DFT results

We ran r²SCAN+rVV10 on bis(cyclopentadienyl)dihydridomolybdenum adsorbed on a full inhibitor layer of aniline (bound by aniline → C6H6N* + ½ H2; 2.0 per nm²) on bare W(110) (1.48 nm² cell) and found that its shortest distance from the molecule's H to the surface's W is 1.88 Å, its shortest distance from the molecule's Mo to the surface's W is 2.89 Å, its height of the precursor's Mo above the undisturbed layer's top heavy atom is 0.0 Å and its net Bader charge of the adsorbed molecule is -0.84 e.